| Crystal | Symmetry | Case | Method | Density of states within about 0.2 eV of the Fermi level [states/eV per atom] |
|---|---|---|---|---|
| Pd₄Cu₅ (110) surface | I4/mmm, No. 139 | film 17.0 angstroms in thickness | BEEF-vdW | 0.508 |
| Ca₃ZnAl₃Ge₂ (10-10) surface | P-62m, No. 189 | film 18.1 angstroms in thickness | DFT (PBEsol) | 0.348 |